an O vacancy near the interface of amorphous Al2O3 on monolayer MoS2, 4.8 Å into the amorphous Al2O3 from interface 2, at a site bonded to 3 Al | HISS (remark: one site in one model; one charge is only metastable; the same calculation in HSE06 missed its lab check) | +1/0 transition energy above the valence-band top of single-layer MoS2: 3.43 eV